Within r2SCAN, CdPb5Sn2Te8 (Cm, monoclinic) is found to have a mean distance from the Te site to its 6 nearest neighbours of 3.222 Å.